compound & case & theory & remark & Eb(H) referenced to H interstitial 4.1 Å inside a-Al₂O₃, bound > 0, EF = EV of a-InGa₃Zn₂O₈ [eV] & binding energy versus interstitial H 4.1 Å into amorphous Al₂O₃, positive if bound, EF at the center of the a-InGa₃Zn₂O₈ band gap [eV] & hydrogen binding energy with respect to interstitial H 4.1 Å into amorphous Al₂O₃ (positive = bound), Fermi level at the conduction-band minimum of amorphous InGa₃Zn₂O₈ [eV] \\
\hline
V_O–H complex near the a-Al₂O₃/a-InGa₃Zn₂O₈ interface & at a depth of 0.4 Å in amorphous Al₂O₃ from interface 2 & DFT (r2SCAN) & one site in one model; includes a wider rearrangement of the stack; a lower structure may be missing; the passivant doesn't stay bonded at the defect; not checked against measurements & 0.11 & 0.11 & 0.11 \\